First-principles data

Cu2In (space group Cmcm), +0.5% biaxial strain in the (001) plane by PBEsol → volume 15 Å3/atom
ordered CdSe0.5Te0.5 (space group Pmn21) by PBEsol → volume 31 Å3/atom
ordered Ga0.25Al0.75As0.75Sb0.25 (space group R3m) by r2SCAN → enthalpy of formation -0.5 eV per atom
NbRhNi (space group P63/mmc) by LDA+SOC → N(E) within ~0.2 eV of EF 0.598 states/eV per atom
NaAgCdGeSe4 (space group I-4), +0.5% uniaxial strain along [100] by DD-RSH-CAM → calculated Eg 2.3 eV
AlLaZn (space group Imm2) by rVV10 (remark: doubtful: it includes the strain energy of another functional's geometry) → enthalpy of formation -0.4 eV per atom
AlB3P4 (space group Cm), +0.8% biaxial strain parallel to (010) by M06-SX → calculated Eg 1.1 eV
NbSnSSe3 (space group P3m1) by optB88-vdW → volume 24 Å3/atom
AuCsF6Zr (space group C2) by PET-MAD-S 1.6 (machine-learned potential) (remark: without LO-TO splitting) → ω_max(Γ) 578 cm-1
MgCdSi2P4 (space group I-4) by PET-OMat-S+D3(BJ) (machine-learned potential) → volume 21 Å3/atom
As4CaZn5 (space group P-3m1) by PET-MAD-S 1.6 (machine-learned potential) → enthalpy of formation -0.4 eV per atom
IrSe4Sn (space group C2/m), +1.6% biaxial strain parallel to (100) by r2SCAN+D3(BJ) → volume 24 Å3/atom
TlInS (space group Cmcm), -0.8% biaxial strain in the (001) plane by LDA → N(E) within ~0.2 eV of EF 0.199 states/eV per atom, E_strained − E_unstrained 1.104 meV atom⁻¹, mean biaxial stress (tension positive) -0.875 GPa
ordered Mg0.4Zn0.6S (space group R3m) by r2SCAN+D3(BJ) → volume 20 Å3/atom
BFe (space group Cmcm), +2.4% biaxial strain parallel to (001) by AM05 → calculated Eg 0.0 eV [measured: unstrained BFe (Pnma): band gap = 0 eV (a metal, no gap)]
CInLaN2O2 (space group P3m1) by PBE0 → calculated Eg 4.3 eV